rutile GeO2 (P42/mnm) with Mo on 6.25% of the Ge sites (2.2×10²¹ cm⁻³), periodic array of neutral dopants, at the undoped r2SCAN lattice, no spin-orbit coupling by LAK on r2SCAN geometries (remark: not checked against measurements) => calculated E − E_VBM of the second-lowest majority-spin impurity band in the gap, band average 1.97 eV, calculated minimum energy of the second-lowest majority-spin defect band within the gap, measured from the valence-band edge 1.90 eV, calculated top of the second-lowest majority-spin impurity band in the band gap, measured from the valence-band maximum 2.04 eV, occupancy of the second-lowest majority-spin band of impurity states in the forbidden gap 100 %, Mo weight of the second-lowest majority-spin in-gap impurity band 70 %, projection of the second-lowest majority-spin in-gap impurity band onto the atoms adjacent to Mo 22 %
AlN (hexagonal, P63mc) with 6.25% Se occupancy on the N site (3.0×10²¹ cm⁻³), periodic array of neutral dopants, at the undoped r2SCAN lattice, no spin-orbit coupling by TASK on r2SCAN geometries (remark: not checked against measurements; the structure may be peculiar to so small a cell) => calculated E − E_VBM of the second-lowest majority-spin impurity band in the gap, band average 3.22 eV, calculated minimum energy of the second-lowest majority-spin defect band within the gap, measured from the valence-band edge 2.71 eV, calculated top of the second-lowest majority-spin impurity band in the band gap, measured from the valence-band maximum 3.47 eV, occupancy of the second-lowest majority-spin band of impurity states in the forbidden gap 100 %, Se weight of the second-lowest majority-spin in-gap impurity band 1 %, projection of the second-lowest majority-spin in-gap impurity band onto the atoms adjacent to Se 38 %
V-doped 4H-SiC (P6₃mc, 3.0×10²¹ cm⁻³, 6.25% of Si sites substituted), periodic array of neutral dopants, site beside 4 C (quasi-cubic), at the undoped r2SCAN lattice, no spin-orbit coupling by TASK on r2SCAN geometries (remark: not checked against measurements) => calculated E − E_VBM of the second-lowest majority-spin impurity band in the gap, band average 1.86 eV, calculated minimum energy of the second-lowest majority-spin defect band within the gap, measured from the valence-band edge 1.53 eV, calculated top of the second-lowest majority-spin impurity band in the band gap, measured from the valence-band maximum 2.03 eV, occupancy of the second-lowest majority-spin band of impurity states in the forbidden gap 10 %, V weight of the second-lowest majority-spin in-gap impurity band 83 %, projection of the second-lowest majority-spin in-gap impurity band onto the atoms adjacent to V 6 %
Mn-doped 4H-SiC (P6₃mc, 3.0×10²¹ cm⁻³, 6.25% of Si sites substituted), periodic array of neutral dopants, site beside 4 C (quasi-cubic), at the undoped r2SCAN lattice, site symmetry 3m, no spin-orbit coupling by HSE06 on r2SCAN geometries (remark: not checked against measurements; another form is close in energy, and other methods may prefer it) => calculated E − E_VBM of the second-lowest majority-spin impurity band in the gap, band average 2.06 eV, calculated minimum energy of the second-lowest majority-spin defect band within the gap, measured from the valence-band edge 1.36 eV, calculated top of the second-lowest majority-spin impurity band in the band gap, measured from the valence-band maximum 2.54 eV, occupancy of the second-lowest majority-spin band of impurity states in the forbidden gap 11 %, Mn weight of the second-lowest majority-spin in-gap impurity band 44 %, projection of the second-lowest majority-spin in-gap impurity band onto the atoms adjacent to Mn 31 %
ZnO (hexagonal, P63mc) with 2.78% Mn occupancy on the Zn site (1.2×10²¹ cm⁻³), periodic array of neutral dopants, at the undoped r2SCAN lattice, no spin-orbit coupling by LAK on r2SCAN geometries (remark: not checked against measurements) => calculated E − E_VBM of the second-lowest majority-spin impurity band in the gap, band average 0.86 eV, calculated minimum energy of the second-lowest majority-spin defect band within the gap, measured from the valence-band edge 0.77 eV, calculated top of the second-lowest majority-spin impurity band in the band gap, measured from the valence-band maximum 0.95 eV, occupancy of the second-lowest majority-spin band of impurity states in the forbidden gap 100 %, Mn weight of the second-lowest majority-spin in-gap impurity band 67 %, projection of the second-lowest majority-spin in-gap impurity band onto the atoms adjacent to Mn 22 %
cubic BN (F-43m) doped with Si on 1.56% of the N sites (1.3×10²¹ cm⁻³), periodic array of neutral dopants, at the undoped r2SCAN lattice, site symmetry 3m, no spin-orbit coupling by TASK on r2SCAN geometries (remark: not checked against measurements; another form is close in energy, and other methods may prefer it) => calculated E − E_VBM of the second-lowest majority-spin impurity band in the gap, band average 1.69 eV, calculated minimum energy of the second-lowest majority-spin defect band within the gap, measured from the valence-band edge 1.55 eV, calculated top of the second-lowest majority-spin impurity band in the band gap, measured from the valence-band maximum 1.88 eV, occupancy of the second-lowest majority-spin band of impurity states in the forbidden gap 100 %, Si weight of the second-lowest majority-spin in-gap impurity band 26 %, projection of the second-lowest majority-spin in-gap impurity band onto the atoms adjacent to Si 29 %
AlN (hexagonal, P63mc) with 2.78% C occupancy on the Al site (1.3×10²¹ cm⁻³), periodic array of neutral dopants, at the undoped r2SCAN lattice, site symmetry m, no spin-orbit coupling by HSE06 on r2SCAN geometries (remark: not checked against measurements) => calculated E − E_VBM of the second-lowest majority-spin impurity band in the gap, band average 2.80 eV, calculated minimum energy of the second-lowest majority-spin defect band within the gap, measured from the valence-band edge 2.71 eV, calculated top of the second-lowest majority-spin impurity band in the band gap, measured from the valence-band maximum 2.86 eV, occupancy of the second-lowest majority-spin band of impurity states in the forbidden gap 100 %, C weight of the second-lowest majority-spin in-gap impurity band 50 %, projection of the second-lowest majority-spin in-gap impurity band onto the atoms adjacent to C 24 %